{"formula": "gaseous C5F12⁻", "case": "doublet, much stretched, anion of: perfluoropentane", "xc": "ωB97X-D3(BJ)", "smallest C–F separation [Å]": 1.328, "shortest C-C distance [Å]": 1.482}
{"formula": "atomic oxygen adsorbed on molybdenum (110) with carbon preadsorbed at 8.9 atoms/nm²", "case": "1.12 nm² surface supercell", "xc": "rev-vdW-DF2", "remark": "the surface itself rearranges; the layer has a lower arrangement that the search missed; may include a further rebuilding of the surface", "net Bader charge of the adsorbate [e]": -1.08, "Δφ on adsorption [eV]": 0.04, "harmonic ν_max of the adsorbate [1/cm]": 505}
{"formula": "Cu", "sg": "Fm-3m", "case": "Te on Cu's site at the extrinsic stacking fault on (111)", "xc": "RPBE on r2SCAN geometries", "remark": "not checked against measurements", "E_seg at the site nearest the fault plane, negative for binding [eV]": -0.130}
{"formula": "Li-doped wurtzite ZnO with 8.33% cation substitution and compensating O vacancies on 4.17% of O sites", "case": "zero pressure, one Zn44Li4O46 SQS", "xc": "r2SCAN meta-GGA", "remark": "not checked against measurements", "lattice parameter a [Å]": 3.239, "c-axis lattice parameter [Å]": 5.219}
{"formula": "initially bare Si(100), with buckled dimers (p(2×2)), after adsorbing 5.1 F per nm²", "case": "reaction F(g) → F(surface), 1.18 nm² cell", "xc": "RPBE//r2SCAN+rVV10", "remark": "r2SCAN+rVV10 missed its lab check on metals", "average ΔE of reaction over the coverage range from zero to the present coverage [eV]": -5.36}
{"formula": "intermediate of the gas-phase reaction Al(CH3CH(CH3)O)(CH3)2 + SiH(OSiH3)3 → Al(Si(OSiH3)3)(CH3)2 + CH3CH(CH3)OH", "case": "singlet, whose only reacting bonds are the old Al-O and the new H-O; second reactant: a molecular model of a hydride; surface modeled: silica", "xc": "ωB97M-V//ωB97X-D3(BJ)", "remark": "not checked against measurements", "enthalpy relative to the separated reactants at 298 K [kJ/mol]": 71.8}
{"formula": "amorphous In-Ga-Zn oxide (In:Ga:Zn = 1:1:2)", "case": "O atom (bonded to 1 In, 1 Ga and 2 Zn; 3.82 Å from the defect) at an O vacancy (charge 0; the missing O was bonded to 1 In and 3 Zn; nearest metals In at 1.6 Å, Zn at 1.8 Å, Zn at 2.3 Å, Zn at 2.4 Å and Ga at 3.6 Å)", "xc": "r2SCAN meta-GGA", "remark": "such values missed their lab check; a learned potential made the glass", "C_Q (e²qQ/h) of ¹⁷O [MHz]": 2.07, "asymmetry parameter η of the electric field gradient tensor": 0.87}
{"formula": "Cu2Al3", "sg": "#164", "case": "off-center substitutional O at the Cu site", "xc": "DFT (PBEsol)", "remark": "not checked against measurements", "ΔEf relative to the most stable O site (Cu-rich limit set by E_f = 0 for a native defect) [eV]": 0.00, "ΔEf relative to the most stable O site (Al-rich limit set by E_f = 0 for a native defect) [eV]": 0.00, "formation energy above that of the most favorable O site, for chemical potentials at the middle of their allowed range [eV]": 0.00}
{"formula": "zinc-blende BP", "sg": "F-43m", "case": "Al on B's site, with the pure elements as reservoirs", "xc": "r2SCAN with HSE06 band edges", "remark": "not checked against measurements", "formation energy (EF = Eg/2) [eV]": 2.08, "thermodynamically stable charge state at EF = E_VBM + Eg/2 [e]": 0.00}
{"formula": "gaseous BiF2⁻", "case": "triplet, anion of: bismuth difluoride", "xc": "ωB97M-V//ωB97X-D3(BJ)", "remark": "a ground state's spin is unsure", "singlet energy relative to the triplet (without ZPE) [eV]": -0.04}
{"formula": "a-TiO2 with a surface OH coverage of 4.1 per nm²", "case": "TiCl4 adsorbed on a full inhibitor layer of bis(dimethylamino)dimethylsilane (bound by SiMe2(NMe2)2 + H* → SiC4H12N* + C2H7N; 2.0 per nm²), 1.46 nm² surface unit cell", "xc": "rev-vdW-DF2//r2SCAN+rVV10", "remark": "not checked against measurements; one patch of a glass that a learned potential made", "molecular ΔE_ads (negative for binding) [eV]": -0.49}
{"formula": "hafnium oxide", "sg": "#29", "case": "N_O-H_i, q = 0, 3-coordinate O site, point group C1", "xc": "r2SCAN meta-GGA", "H···O distance from the defect H atom to the nearest acceptor it points toward [Å]": 2.09, "length of the defect's N-H bond [Å]": 1.020, "net spin magnetic moment [μ_B]": 0}
{"formula": "MnCl + Cl channel of gas-phase MnCl2 dissociation", "xc": "r2SCAN-D4//ωB97X-D3(BJ)", "remark": "not checked against measurements", "dissociation energy at 0 K [eV]": 4.51}
{"formula": "the reaction 21/10 [AlCl3]2(g) + TiI4(g) + 7/2 H2(g) → TiAl(s) + 14/5 AlCl2I(g) + 2/5 AlI3(g) + 7 HCl(g)", "xc": "optB88-vdW//rev-vdW-DF2", "remark": "this method missed its lab check, putting depositions too far uphill", "E_elec(products) − E_elec(reactants) [eV]": 10.38, "reaction free energy at 200 °C with each gas at 1 bar [eV]": 7.50, "reaction free energy at 300 °C with each gas at 1 bar [eV]": 6.92, "reaction free energy at 400 °C with each gas at 1 bar [eV]": 6.36}
{"formula": "two-atom system of uncharged Zn and Nb in free space", "case": "lowest-lying state found, central collision (b = 0), energy in the centre-of-mass frame", "xc": "scalar-relativistic PBE0", "remark": "not checked against measurements", "minimum approach distance at an energy of 1 eV [Å]": 2.090, "minimum approach distance at an energy of 3 eV [Å]": 1.897, "minimum approach distance at an energy of 10 eV [Å]": 1.623, "minimum approach distance at an energy of 30 eV [Å]": 1.348, "minimum approach distance at an energy of 100 eV [Å]": 1.061, "minimum approach distance at an energy of 300 eV [Å]": 0.822}
{"formula": "atomic O adlayer on N/Ti-terminated TiN(100)", "case": "1.07 nm² surface supercell", "xc": "rev-vdW-DF2", "φ (coverage 0.9 nm⁻²) [eV]": 4.08, "average net Bader charge on each adsorbate at 0.9 nm^-2 [e]": -0.92, "φ (coverage 3.7 nm⁻²) [eV]": 6.49, "average net Bader charge on each adsorbate at 3.7 nm^-2 [e]": -0.84, "φ (coverage 5.6 nm⁻²) [eV]": 7.63, "average net Bader charge on each adsorbate at 5.6 nm^-2 [e]": -0.79}